Computed values

compound; system; functional; remark; base-10 logarithm of the forward reaction rate constant in s⁻¹ at 200 °C; base-10 logarithm of the forward reaction rate constant in s⁻¹ at 300 °C; base-10 logarithm of the forward reaction rate constant in s⁻¹ at 400 °C; log10 of the reverse reaction rate per site in s⁻¹ at unit coverages and 300 °C
*RuO2 → *RuO + *O on Ru(0001) predosed with oxygen to 3.9 atoms nm⁻²; lateral cell area: 1.02 nm²; harmonic transition-state theory on rev-vdW-DF2; "this method missed its lab check on clean surfaces' barriers; the layer rearranges into a higher form than its reference, and a lower one may exist"; 7.4; 8.3; 9.0; 9.6
fragmentation of surface-bound Mo(N(CH3)2)2 into the adsorbates Mo(N(CH3)2) and N(CH3)2 on the molybdenum (110) face; -; harmonic transition-state theory on optB88-vdW//rev-vdW-DF2; the same calculation in rev-vdW-DF2 missed its lab check on barriers; 2.9; 4.7; 6.0; 9.3
CH3N(C)CH2(a) → CH3N(C)CH(a) + H(a) on the Rh(111) facet; -; harmonic transition-state theory on RPBE//rev-vdW-DF2; -; 7.2; 8.4; 9.2; 7.1
CCO* → CO* + C* on Ir(111); -; harmonic transition-state theory on optB88-vdW//rev-vdW-DF2; the same calculation in rev-vdW-DF2 missed its lab check on barriers; 7.2; 8.1; 8.8; 1.7